Within r²SCAN, YAlO3 (Pnma) (remark: doubtful: it includes the strain energy of another functional's geometry) is found to have a total energy with respect to the R32 structure of -269.8 meV/atom.
Within r²SCAN, VAlO3 (Pnma) (remark: doubtful: it includes the strain energy of another functional's geometry) is found to have a total energy with respect to the R32 structure of 45.49 meV/atom.